When MgAu2SnO4 in C2/c, monoclinic is calculated with r2SCAN meta-GGA, the calculated band gap is 0.6 eV.